DFT results

orthorhombic ordered ScSBr0.5I0.5 [Pmm2, no. 25]
functional: r2SCAN0
computed bandgap: 3.67 eV

rhombohedral TlBiSe2 (thallium bismuth selenide) [R3m, no. 160]
functional: HSE06
computed bandgap: 0.83 eV

cubic perovskite HgCsF3, -1.2% (111) biaxial strain
functional: PBEsol+D3(BJ)
computed bandgap: 0.91 eV

rhombohedral Ga2Al3PBi4 [R3m, no. 160]
functional: PBEsol
computed bandgap: 0.00 eV

chalcopyrite-type CuPN2, ε_[001] = +1.6%, uniaxial
functional: r²SCAN
computed bandgap: 2.22 eV

CsBe4P3 [P4/mmm], +2% uniaxial strain along [100], other dimensions held
functional: LAK
computed bandgap: 1.15 eV

tetragonal SnCrCd [P4/nmm, no. 129]
functional: PBEsol+SOC
computed bandgap: 0.00 eV

orthorhombic AlInBAs3 [Pmn21, no. 31], with the lattice vectors of InAlBP3
functional: LDA
computed bandgap: 0.00 eV

trigonal ordered Ga0.5Al0.5As [P3m1, no. 156], +1% (0001) biaxial strain
functional: PBEsol
computed bandgap: 0.58 eV

orthorhombic Al3BSb4 [Amm2, no. 38]
functional: HSEsol
computed bandgap: 0.37 eV

InTaO4 [P21/c]
functional: DD-PBE0
computed bandgap: 5.58 eV

tetragonal CdLiKSe2 [I-4m2, no. 119], with the lattice vectors of KLiMgSe2
functional: evGW0@r2SCAN
computed bandgap: 2.88 eV

CsRbSe2 [Pmc21], on the lattice of CsRbTe2
functional: DD-RSH-CAM
computed bandgap: 3.44 eV

SrPdCd4 [F-43m]
functional: HSE06
computed bandgap: 0.00 eV

Mg2Zn2S3Te [P3m1], at 4 GPa
functional: r2SCAN0
computed bandgap: 2.13 eV

tetragonal ordered K0.5Rb0.5AlSi [P4mm, no. 99]
functional: HSE12
computed bandgap: 0.00 eV